Relaxed structures from a DFT study of Pt on Al's site in AlN (P63mc)

They can include metastable forms, forms that only their symmetry keeps from distorting, and reference structures, such as a clean host or a free molecule. Many lattices were held, and may come from another functional. Learned potentials proposed many of the starting structures, and made any amorphous part.

A supercell with the defect (79 Al, 80 N and 1 Pt atoms, net moment 1 μB), relaxed in HSE06:
160
Lattice="-12.4285 0 0 6.2142 -5.3817 9.9579 -1.5536 13.4542 0" pbc="T T T"
Al -12.458 1.823 0.007
Al -9.306 1.818 0.005
Al -7.76 4.49 0.001
Al -4.664 4.484 -0.001
Al -1.563 4.496 0
Al -9.315 7.161 0.001
Al -6.212 7.178 -0.001
Al -3.116 7.169 0
Al -10.862 9.827 0.011
Al -1.563 9.839 0.002
Pt -12.445 12.569 0.032
Al -9.289 12.563 0.013
Al -6.214 12.561 0.002
Al -3.138 12.569 0.005
N -7.759 -0.899 1.909
N -4.657 -0.894 1.902
N -1.551 -0.897 1.904
N -9.321 1.796 1.903
N -6.216 1.79 1.9
N -3.105 1.792 1.9
N 0 1.797 1.907
N -10.877 4.483 1.899
N -7.765 4.484 1.902
N -4.661 4.482 1.901
N -1.556 4.486 1.901
N -9.319 7.168 1.902
N -6.213 7.175 1.902
N -3.109 7.172 1.901
N -0.001 7.177 1.899
N -10.87 9.858 1.907
N -7.766 9.866 1.901
N -4.66 9.868 1.9
N -1.554 9.865 1.901
N -10.856 -0.905 2.093
Al -10.873 0.926 2.521
Al -7.769 0.896 2.496
Al -4.66 0.898 2.491
Al -1.552 0.897 2.495
Al -9.322 3.592 2.488
Al -6.213 3.584 2.486
Al -3.106 3.587 2.488
Al -0.003 3.594 2.493
Al -10.877 6.277 2.486
Al -7.764 6.277 2.489
Al -4.661 6.276 2.488
Al -1.554 6.279 2.488
Al -9.316 8.962 2.487
Al -6.212 8.969 2.487
Al -3.109 8.967 2.485
Al 0 8.97 2.494
Al -10.837 11.638 2.526
Al -1.574 11.645 2.52
Al -7.759 11.661 2.492
Al -4.661 11.662 2.49
N -9.308 -1.801 4.418
N -6.211 -1.789 4.388
N -3.107 -1.789 4.388
N -0.008 -1.8 4.413
N -7.769 0.898 4.395
N -4.66 0.897 4.391
N -1.552 0.898 4.394
N 1.553 0.909 4.415
N -9.324 3.588 4.387
N -6.213 3.583 4.383
N -3.104 3.586 4.387
N -0.002 3.59 4.393
N -7.767 6.278 4.391
N -4.661 6.277 4.39
N -1.553 6.278 4.386
N 1.55 6.277 4.384
N -9.323 8.969 4.381
N -6.214 8.971 4.39
N -3.105 8.97 4.383
N -0.001 8.97 4.393
Al -7.761 -0.895 4.991
Al -4.659 -0.897 4.981
Al -1.557 -0.895 4.989
Al 1.555 -0.898 4.978
Al -9.319 1.798 4.989
Al -6.213 1.792 4.98
Al -3.107 1.793 4.98
Al -0.004 1.799 4.99
Al -7.767 4.477 4.967
Al -4.66 4.477 4.969
Al -1.555 4.486 4.98
Al 1.553 4.486 4.98
Al -9.328 7.177 4.965
Al -6.212 7.175 4.973
Al -3.104 7.177 4.969
Al -0.001 7.174 4.978
Al -7.774 9.87 4.966
Al -4.655 9.87 4.968
Al -1.555 9.861 4.988
Al 1.555 9.859 4.989
N -6.23 -3.58 6.857
N -3.098 -3.582 6.862
N -0.001 -3.591 6.885
N 3.102 -3.589 6.885
N -7.768 -0.893 6.886
N -4.661 -0.9 6.882
N -1.554 -0.895 6.885
N 1.552 -0.897 6.88
N -6.214 1.791 6.88
N -3.107 1.79 6.879
N -0.002 1.797 6.887
N 3.107 1.794 6.885
N -7.768 4.471 6.86
N -4.66 4.472 6.864
N -1.556 4.485 6.882
N 1.554 4.486 6.881
N -9.334 7.184 6.856
N -6.213 7.175 6.887
N -3.1 7.18 6.864
N -0.002 7.176 6.876
Al -7.789 6.27 7.422
Al -4.644 6.267 7.439
Al -6.22 8.994 7.426
Al -6.218 -1.792 7.471
Al -3.105 -1.792 7.471
Al 0 -1.794 7.468
Al 3.105 -1.792 7.467
Al -7.768 0.899 7.472
Al -4.66 0.895 7.469
Al -1.553 0.898 7.473
Al 1.552 0.897 7.468
Al -6.214 3.586 7.462
Al -3.107 3.583 7.47
Al 0 3.591 7.472
Al 3.107 3.587 7.47
Al -1.553 6.28 7.469
Al 1.551 6.282 7.467
Al -3.11 8.968 7.465
Al -0.002 8.968 7.471
Al 3.104 8.971 7.462
N -4.675 -4.288 9.294
N -4.498 6.178 9.319
N 4.494 6.192 9.289
N -1.555 -4.484 9.369
N 1.551 -4.482 9.371
N 4.651 -4.478 9.365
N -6.231 -1.769 9.37
N -3.096 -1.774 9.37
N 0 -1.795 9.37
N 3.103 -1.79 9.369
N -4.661 0.896 9.37
N -1.546 0.896 9.371
N 1.549 0.892 9.37
N 4.655 0.903 9.371
N -6.214 3.584 9.366
N -3.094 3.563 9.37
N 0.001 3.589 9.371
N 3.095 3.571 9.37
N -1.535 6.279 9.369
N 1.534 6.282 9.367
Al 0 -3.587 9.956
Al 3.1 -3.583 9.956
Al -4.664 -0.898 9.955
Al -6.216 1.79 9.956
Al -1.553 4.484 9.955
Al 1.553 4.488 9.955
